| crystal | system | functional | remark | result |
|---|---|---|---|---|
| gas-phase dissociative ionization e⁻ + IrMe3 → IrMe2⁺ + CH3 + 2 e⁻ | - | r2SCAN-D4//ωB97X-D3(BJ) | not checked against measurements; includes a large, rough spin-orbit shift | thermochemical threshold Eth(0 K) 10.44 eV |
| diamond (C) | N–C complex (N_{C}–Cᵢ), energetically preferred configuration in each charge state | DD-r2SCAN | - | algebraically smallest eigenvalue of Pij, the elastic dipole tensor, in the 0 charge state (positive if the crystal expands) 11.8 eV; median of the three elastic dipole tensor eigenvalues for the defect with charge 0 (positive when the crystal tends to expand) 13.8 eV; maximum eigenvalue of the elastic dipole tensor Pij for q = 0 (positive = expansive) 61.1 eV |